{"compound": "monoclinic CsAuO2", "space_group": "C2/m, #12", "method": "hybrid DFT (HSE06)", "calculated band-gap energy [eV]": 2.73}
{"compound": "MgSc2SiN4", "space_group": "I-42m", "method": "r2SCAN+D3(BJ)-ATM", "formation energy from the elements [eV atom⁻¹]": -1.56}
{"compound": "MgCd2Zn2O5", "space_group": "Imm2", "method": "DFT (r2SCAN)", "lowest optical phonon frequency at Γ (imaginary shown as negative) [cm⁻¹]": 49.59, "direction-averaged lattice contribution to the thermal conductivity at 300 K [W/mK]": 13.52, "κl,avg (300 K, no isotope scattering) [W/mK]": 14.27}
{"compound": "CrB-type scandium monosilicide", "space_group": "Cmcm, #63", "method": "OFR2", "electronic DOS in a window of about ±0.2 eV centered on the Fermi energy [states/eV per atom]": 0.504, "mean Fermi velocity ⟨vF⟩ [10⁵ m/s]": 4.308}
{"compound": "CsCl-type RhIn", "space_group": "Pm-3m, #221", "system": "+1.6% biaxial strain in the (110) plane", "method": "DFT (PBEsol)", "electronic DOS in a window of about ±0.2 eV centered on the Fermi energy [states/eV per atom]": 0.576, "mean Fermi velocity ⟨vF⟩ [10⁵ m/s]": 4.146, "E(ε) − E(0) [meV atom⁻¹]": 5.432, "mean biaxial stress (tension positive) [GPa]": 3.333}
{"compound": "tetragonal V2Pt3Zn", "space_group": "P4/mmm, #123", "method": "DFT (r2SCAN)", "lowest optical phonon frequency at Γ (imaginary shown as negative) [cm⁻¹]": 65.66}
{"compound": "hexagonal La2Ni3Ge", "space_group": "P-6m2, #187", "method": "DFT (PBEsol)", "lowest optical phonon frequency at Γ (imaginary shown as negative) [cm⁻¹]": 76.49}
{"compound": "tetragonal Ag2InBS4", "space_group": "I-4, #82", "method": "DFT (r2SCAN)", "average volume per atom [Å³ per atom]": 20.2}
{"compound": "trigonal ZrMo2SiC4", "space_group": "P3m1, #156", "system": "-1% biaxial strain in the (10-10) plane", "method": "hybrid DFT (HSE06)", "electronic DOS in a window of about ±0.2 eV centered on the Fermi energy [states/eV per atom]": 0.244, "E(ε) − E(0) [meV atom⁻¹]": 2.082, "mean biaxial stress (tension positive) [GPa]": -2.645}
{"compound": "MgScZnPt", "space_group": "P4mm", "method": "DFT (PBEsol)", "ρλ perpendicular to the c-axis [10⁻¹⁶ Ω m²]": 11.10, "ρλ along the c-axis [10⁻¹⁶ Ω m²]": 9.555, "ν_VRH": 0.312}
{"compound": "AgInTe2O8", "space_group": "C2/m", "method": "DFT (PBEsol)", "calculated band-gap energy [eV]": 0.00}
{"compound": "tetragonal NiZnAs", "space_group": "P4/nmm, #129", "method": "PBEsol+DMFT", "calculated band-gap energy [eV]": 0.00}
{"compound": "Zn2SnSiAs2P2", "space_group": "P1", "method": "DFT (r2SCAN)", "average volume per atom [Å³ per atom]": 22.0}
{"compound": "Rb2CaCl2I2", "space_group": "I4/mmm", "system": "-1% biaxial strain in the (001) plane", "method": "DFT (r2SCAN)", "lowest optical phonon frequency at Γ (imaginary shown as negative) [cm⁻¹]": 33.41, "average electronic part of the relative permittivity": 2.812, "static refractive index n(0) averaged over directions": 1.677, "optical birefringence (extraordinary minus ordinary)": 0.033}
{"compound": "tetragonal Ti7Au", "space_group": "P4/mmm, #123", "method": "mBEEF", "average volume per atom [Å³ per atom]": 16.9}
{"compound": "orthorhombic P2Te5", "space_group": "Fdd2, #43", "method": "DFT (PBEsol)", "density [g/cc]": 4.605, "mean distance to the closest neighbouring atom [Å]": 2.531, "lattice parameter a [Å]": 11.72, "b-axis length [Å]": 24.95, "cell length c [Å]": 6.903, "average distance from the P site to its 3 nearest neighbors [Å]": 2.534}